When tetragonal RhFeBaP2 in #119 is calculated with r2SCAN (remark: without LO-TO splitting), the highest optical phonon frequency at Γ is 401 cm-1. We ran r2SCAN on orthorhombic AlGaNbTi in #47 (under biaxial strain of +1% in the (100) plane) (remark: without LO-TO splitting) and found that its highest optical phonon frequency at Γ is 329 cm-1. When rhombohedral Sc2GeTe4 in #166 is calculated with r2SCAN+D3(BJ) (remark: without LO-TO splitting), the highest optical phonon frequency at Γ is 254 cm-1. We ran PET-OMat-S (machine-learned potential) on tetragonal ZnPdPt in #107 (remark: without LO-TO splitting) and found that its highest optical phonon frequency at Γ is 212 cm-1. When orthorhombic ordered MgS0.25Se0.5Te0.25 in #25 is calculated with HSE06 (remark: without LO-TO splitting), the highest optical phonon frequency at Γ is 346 cm-1. When hexagonal Mn2Ge in #194 is calculated with PBEsol (remark: without LO-TO splitting), the highest optical phonon frequency at Γ is 306 cm-1. When orthorhombic ordered InP0.75Sb0.25 in #25 is calculated with GFN1-xTB (tight binding) (remark: without LO-TO splitting), the highest optical phonon frequency at Γ is 337 cm-1. When hexagonal potassium aluminate (KAlO2) in #194 is calculated with r2SCAN (remark: without LO-TO splitting), the highest optical phonon frequency at Γ is 792 cm-1. When rhombohedral Be3Hg2S4Se in #160 is calculated with PET-OMat-S (machine-learned potential) (remark: without LO-TO splitting), the highest optical phonon frequency at Γ is 596 cm-1. We ran PET-OMat-S (machine-learned potential) on half-Heusler RuZrTe (+2.4% strain applied along the [111] axis) (remark: without LO-TO splitting) and found that its highest optical phonon frequency at Γ is 203 cm-1. When tetragonal ordered ZnSe0.2Te0.8 in #82 is calculated with PET-OMAD-S (machine-learned potential) (remark: without LO-TO splitting), the highest optical phonon frequency at Γ is 203 cm-1. We ran PET-OMat-S (machine-learned potential) on TiTa5C6 in P-3m1 (remark: without LO-TO splitting) and found that its highest optical phonon frequency at Γ is 667 cm-1. We ran EAM (force field) on Zr3CuAu5Al3 in Imm2 (remark: without LO-TO splitting) and found that its highest optical phonon frequency at Γ is 210 cm-1. We ran PET-OMat-S (machine-learned potential) on Au2AgIn2Sn in P-4m2 (remark: without LO-TO splitting) and found that its highest optical phonon frequency at Γ is 140 cm-1. When Ti2MoAl2 in C2/m is calculated with PET-MAD-S 1.6 (machine-learned potential) (remark: without LO-TO splitting), the highest optical phonon frequency at Γ is 360 cm-1. When GeO in P63mc is calculated with rVV10 (remark: without LO-TO splitting), the highest optical phonon frequency at Γ is 575 cm-1.